We ran r2SCAN on CdGaPS in R3m, No. 160 (at 300 K) and found that its median mean free path of heat-carrying phonons is 130 nm, its v_median of heat-carrying phonons is 2.3 km/s and its median relaxation time of heat-carrying phonons is 56 ps.